formula	symmetry	case	functional	remark	result
interstitial Ni in amorphous Nb₂O₅	-	most stable site in each amorphous cell, cell-averaged	HSE06 on r2SCAN geometries	not checked against measurements; a learned potential made the glass; charge or spin leaves the guest in some cells	(2+/+) level relative to the valence band maximum 3.62 eV
diamond cubic silicon	-	oxygen-gold pair (Oᵢ–Au_Si), total magnetic moment 1 μB for q = 0 and 0 μB for q = -1	DFT (r2SCAN)	this method missed its lab check	(0/-) level relative to the valence band maximum 0.54 eV; (0/-) level's depth below the conduction band minimum 0.24 eV
4H-silicon carbide	-	carbon-carbon pair (Cᵢ–Cᵢ), global-minimum configuration found for each charge state	hybrid DFT (HSE06)	not checked against measurements	(+/0) level relative to the valence band maximum 0.70 eV; shift per unit pressure of the (+1/0) defect level measured from the valence band edge, E_T − E_V 8 meV/GPa; linear pressure coefficient of E_CBM − ε(+1/0) -6 meV/GPa
monoclinic zirconia	No. 14	gallium replacing zirconium	hybrid DFT (HSE06)	a charge may not be stable; the host's gap may be too narrow; not checked against measurements	(-/3-) level relative to the valence band maximum 5.27 eV; (-/3-) level's depth below the conduction band minimum 0.01 eV
cassiterite (tin dioxide)	-	nitrogen replacing oxygen, total magnetic moment 1 μB for q = +4 and 2 μB for q = +3, metastable configuration at q = +4	DFT (r2SCAN)	it has rearranged away from the named sites; the same atoms are lower as another defect; one charge is never the lowest (negative U); one charge would lose its carrier to a band; this method missed its lab check	(4+/3+) level relative to the valence band maximum -0.19 eV; (4+/3+) level's depth below the conduction band minimum 1.97 eV
B-niobium pentoxide	No. 15	potassium replacing niobium	DD-RSH-CAM	-	(4+/-) level relative to the valence band maximum 2.14 eV; (4+/-) level's depth below the conduction band minimum 2.68 eV; (-/2-) level relative to the valence band maximum 2.60 eV; (-/2-) level's depth below the conduction band minimum 2.22 eV; (2-/4-) level relative to the valence band maximum 2.76 eV; (2-/4-) level's depth below the conduction band minimum 2.06 eV
cubic Ga₃AlP₄	No. 215	magnesium at an interstitial site, ordered phase of the alloy	hybrid DFT (HSE06)	a lower state may be missing; this method missed its lab check	(2+/0) level relative to the valence band maximum 1.80 eV; (2+/0) level's depth below the conduction band minimum 0.49 eV
MgZnO2	Pmc21	Pt on Zn's site, an ordered alloy	r2SCAN with HSE06 band edges	spin-orbit coupling matters here, and is left out; less sure for a partly filled d or f shell; the host's gap may be too narrow	(+/0) level relative to the valence band maximum 2.37 eV; (+/0) level's depth below the conduction band minimum 1.50 eV; (0/-) level relative to the valence band maximum 3.01 eV; (0/-) level's depth below the conduction band minimum 0.86 eV
monoclinic arsenic telluride	-	platinum at an interstitial site	DD-RSH-CAM	a lower state may be missing; spin-orbit coupling matters here, and is left out; less sure for a partly filled d or f shell; a charge may not be stable; this method missed its lab check	(3+/2+) level relative to the valence band maximum 0.05 eV; (3+/2+) level's depth below the conduction band minimum 0.55 eV; (2+/+) level relative to the valence band maximum 0.10 eV; (2+/+) level's depth below the conduction band minimum 0.50 eV; (+/0) level relative to the valence band maximum 0.14 eV; (+/0) level's depth below the conduction band minimum 0.47 eV
alpha-alumina	No. 167	arsenic replacing oxygen	hybrid DFT (HSE06)	an unsure finite-size correction; the host's gap may be too narrow; not checked against measurements	(5+/4+) level relative to the valence band maximum 2.25 eV; (5+/4+) level's depth below the conduction band minimum 5.87 eV
monoclinic IGZO	No. 10	vacancy-hafnium pair (V_Ga–Hf_In), cation-ordered, 6-fold O-coordinated In site at a mean 2.19 Å, total moment 0 μB (charge +2) and 1 μB (charge +1), metastable at charges +2 and +1	DFT (r2SCAN)	the same atoms are lower as another defect; the spin is unsure; may be a broken-symmetry spin state; this method missed its lab check	(2+/+) level relative to the valence band maximum 0.16 eV; (2+/+) level's depth below the conduction band minimum 1.63 eV
tetragonal strontium titanate	-	titanium monovacancy, total magnetic moment 1 μB for q = -1 and 0 μB for q = -2, metastable configuration at q = -1	DD-r2SCAN	one charge is never the lowest (negative U); depends on the cell's size; the host itself traps this carrier about as well; may include a distortion of the host itself	(-/2-) level relative to the valence band maximum 0.72 eV; (-/2-) level's depth below the conduction band minimum 3.03 eV
hexagonal gallium nitride	-	vacancy-magnesium pair (V_Ga–Mg_Ga), total magnetic moment 0 μB for q = 0 and 1 μB for q = -1, metastable configuration at q = -1	HISS	this method missed its lab check	(0/-) level relative to the valence band maximum 2.25 eV; (0/-) level's depth below the conduction band minimum 1.81 eV
sphalerite (zinc sulfide)	-	sulfur antisite on the zinc site, total magnetic moment 0 μB for q = +2 and 1 μB for q = +1	DFT (r2SCAN)	the spin is unsure; one charge would lose its carrier to a band; this method missed its lab check	(2+/+) level relative to the valence band maximum -0.18 eV; (2+/+) level's depth below the conduction band minimum 2.89 eV
vanadium–vacancy pair, with V substituting for W and the vacancy on the S sublattice, in free-standing single-layer 2H-WS₂	-	-	dielectric-dependent range-separated hybrid r2SCAN	a charge is only barely stable; such values missed their lab check	(+/0) level relative to the valence band maximum 0.12 eV; (+/0) level's depth below the conduction band minimum 2.81 eV; CTL (+1/0) w.r.t. vacuum -6.31 eV
CH_Se substitutional complex in monolayer 1T-HfSe₂ without substrate	-	-	rev-vdW-DF2	depends on the cell's size; such values missed their lab check	(+/0) level relative to the valence band maximum -0.77 eV; (+/0) level's depth below the conduction band minimum 1.34 eV; CTL (+1/0) w.r.t. vacuum -6.46 eV
zinc-blende gallium arsenide	-	hydrogen-nitrogen pair (Hᵢ–N_As), total magnetic moment 0 μB for q = +1 and 1 μB for q = 0	hybrid DFT (HSE06)	-	(+/0) level relative to the valence band maximum 1.01 eV; (+/0) level's depth below the conduction band minimum 0.34 eV
zinc-blende AlP	F-43m	Gd on Al's site	r2SCAN with HSE06 band edges + a polaron self-interaction correction	may be too deep; 4f levels left out	(+/0) level relative to the valence band maximum 0.38 eV; (+/0) level's depth below the conduction band minimum 1.90 eV
interstitial Ni in amorphous SrTiO₃	-	most stable site in each amorphous cell, cell-averaged	r2SCAN+rVV10 on r2SCAN geometries	not checked against measurements; a learned potential made the glass	(3+/2+) level relative to the valence band maximum 0.52 eV; (2+/+) level relative to the valence band maximum 2.19 eV; (+/0) level relative to the valence band maximum 2.83 eV
monoclinic HfO2	P21/c	Ta on Hf's site next to interstitial H, net spin 1 μB at charge -1 and 2 μB at charge -2, in a metastable form at charge -1	hybrid DFT (HSE06)	the pair isn't bound at some charges	(-/2-) level relative to the valence band maximum 5.31 eV; (-/2-) level's depth below the conduction band minimum 0.41 eV
cubic diamond (carbon)	-	nitrogen-magnesium pair (N_C–Mg_C), global-minimum configuration found for each charge state	DFT (r2SCAN)	-	(0/-) level relative to the valence band maximum 1.74 eV; shift per unit pressure of the (0/-1) defect level measured from the valence band edge, E_T − E_V 1 meV/GPa; linear pressure coefficient of E_CBM − ε(0/-1) 4 meV/GPa
cubic Ga₇AlAs₈	No. 216	iridium replacing gallium, chemically ordered alloy, 4a site, 4 As neighbors, mean bond length 2.46 Å	hybrid DFT (HSE06)	spin-orbit coupling matters here, and is left out; less sure for a partly filled d or f shell; a charge may not be stable	(2+/+) level relative to the valence band maximum 0.12 eV; (2+/+) level's depth below the conduction band minimum 1.37 eV
c-boron nitride	-	boron self-interstitial, total magnetic moment 1 μB for q = 0 and 0 μB for q = -1	hybrid DFT (HSE06)	-	(0/-) level relative to the valence band maximum 4.47 eV; (0/-) level's depth below the conduction band minimum 1.32 eV
MgZn7Se8	F-43m	Pt on Zn's site, an ordered alloy, on the 4b site with 4 Se neighbours at a mean 2.47 Å	r2SCAN with HSE06 band edges	spin-orbit coupling matters here, and is left out; less sure for a partly filled d or f shell; the host's gap may be too narrow	(+/0) level relative to the valence band maximum 0.79 eV; (+/0) level's depth below the conduction band minimum 1.70 eV; (0/-) level relative to the valence band maximum 1.72 eV; (0/-) level's depth below the conduction band minimum 0.78 eV
Zn adsorbed on free-standing single-layer 2H-WSe₂	-	-	hybrid DFT (HSE06)	the carrier is lower when delocalised; such values missed their lab check	(+/0) level relative to the valence band maximum -0.36 eV; (+/0) level's depth below the conduction band minimum 2.43 eV; CTL (+1/0) w.r.t. vacuum -5.83 eV
ferroelectric LiNbO3	R3c	B on Nb's site	hybrid DFT (HSE06)	the carriers may be the host's own; a charge may not be stable; the host's gap is unsure	(4+/3+) level relative to the valence band maximum 0.53 eV; (4+/3+) level's depth below the conduction band minimum 4.60 eV
Si2CN4	Aea2	Mo on C's site	r2SCAN with HSE06 band edges	less sure for a partly filled d or f shell; an unsure finite-size correction; the carriers may be the host's own; a charge may not be stable; the host's gap may be too narrow	(2-/3-) level relative to the valence band maximum 5.01 eV; (2-/3-) level's depth below the conduction band minimum 0.77 eV
CaF2	Fm-3m	C on F's site	r2SCAN with HSE06 band edges	the host's gap may be too narrow	(2+/+) level relative to the valence band maximum 3.78 eV; (2+/+) level's depth below the conduction band minimum 5.67 eV; (-/2-) level relative to the valence band maximum 8.26 eV; (-/2-) level's depth below the conduction band minimum 1.19 eV
cubic magnesium oxide	No. 225	technetium replacing magnesium, total magnetic moment 2 μB for q = +1 and 1 μB for q = 0	HISS	this method missed its lab check	(+/0) level relative to the valence band maximum 4.70 eV; (+/0) level's depth below the conduction band minimum 3.11 eV
cubic MgZn₃Se₄	No. 215	niobium replacing zinc, ordered phase of the alloy	DD-RSH-CAM	less sure for a partly filled d or f shell	(2+/+) level relative to the valence band maximum 0.80 eV; (2+/+) level's depth below the conduction band minimum 2.57 eV; (+/0) level relative to the valence band maximum 2.68 eV; (+/0) level's depth below the conduction band minimum 0.69 eV
vacancy of Mo beside O on Te's site in free-standing monolayer 2H-MoTe2	-	-	r2SCAN+rVV10 + spin-orbit coupling	such values missed their lab check	(-/2-) level relative to the valence band maximum 1.25 eV; (-/2-) level's depth below the conduction band minimum -0.21 eV; CTL (-1/-2) w.r.t. vacuum -3.70 eV
zinc-blende InP	F-43m	Be on In's site next to a vacancy of P, in its lowest form at each charge	hybrid DFT (HSE06)	-	(2+/0) level relative to the valence band maximum 0.52 eV; shift per unit pressure of the (+2/0) defect level measured from the valence band edge, E_T − E_V -101 meV/GPa; linear pressure coefficient of E_CBM − ε(+2/0) 190 meV/GPa